| Compound | Case | Functional | Remark | Result |
|---|---|---|---|---|
| reaction Si2H6* → 2 SiH3* on Si-terminated CoSi2(111) precovered with 16.1 Si per nm² | A = 1.12 nm² | rev-vdW-DF2 | not checked against measurements | ΔE_rxn (species adsorbed separately) -1.18 eV |
| (0001) surface of β-Si3N4 with 6.0 OH and 6.0 NH groups per square nanometre | reaction O-H* + HfCpCl3 → O-Hf(C5H5)Cl2* + HCl (HfCpCl3 = trichloro(cyclopentadienyl)hafnium), supercell area of 1.50 nm² | ωB97M-V//r2SCAN+rVV10 | not checked against measurements; the gaseous product is hardly bound there; the slab has a lower form | reaction energy to the adsorbed products, relative to the separated reactants -0.25 eV |
| pristine Mo(110) | reaction C4H10O3P* → C4H9* + HO3P* at a full inhibitor layer of butylphosphonic acid (bound by BuPO3H2 → PC4H10O3* + ½ H2; 5.9 per nm²), supercell area of 1.54 nm² | rev-vdW-DF2//r2SCAN+rVV10 | r2SCAN+rVV10 missed its lab check on layers' densities and losses; a structure isn't fully relaxed; other bonds change too; the products may lie far above their lowest places | reaction energy with products adsorbed 4.97 eV |
| SiHBr3* → SiHBr2* + Br* on the Si-terminated TaSi2(10-12) surface | - | optB88-vdW//rev-vdW-DF2 | not checked against measurements | ΔE_rxn (species adsorbed separately) -1.04 eV |
| RhCl(PF3)* → RhCl* + PF3* on CO/Rh(111) (CO precoverage = 4.0 nm⁻²) | A = 1.01 nm² | RPBE//rev-vdW-DF2 | this method puts whole depositions too far uphill | ΔE_rxn (species adsorbed separately) -0.09 eV |
| O-transfer step from adsorbed OOH to the W(110) surface, OOH* → OH* + O* | - | RPBE//rev-vdW-DF2 | not checked against measurements | ΔE_rxn (species adsorbed separately) -4.99 eV |
| hydrogenated silicon nitride glass (SiN:H, H atomic fraction 20%) represented by Si44N62H26 | reaction Si-N + NH3 → Si-NH2 + H-N of one molecule with one Si-N bond, mean from a sample of 3 typical bonds | r2SCAN on r2SCAN+rVV10 geometries | the same calculation in r2SCAN+rVV10 missed its lab check on reaction energies; the glass is a bond-switching model; at some sites the attacked bond doesn't fully break | ΔE_r with respect to the isolated gas molecule and the empty glass host (exothermic if < 0) 2.67 eV |
| amorphous SiO2 surface bearing 4.1 OH groups per nm² | reaction C5H15N2OSi* + H* → C5H16N2OSi at a full inhibitor layer of tris(dimethylamino)(methyl)silane (bound by SiMe(NMe2)3 + H* → SiC5H15N2* + C2H7N; 1.4 per nm²), supercell area of 1.45 nm² | rev-vdW-DF2//r2SCAN+rVV10 | r2SCAN+rVV10 missed its lab check on layers' densities and losses; one patch of a glass that a learned potential made; the slab has a lower form | reaction energy to the separated products 4.84 eV |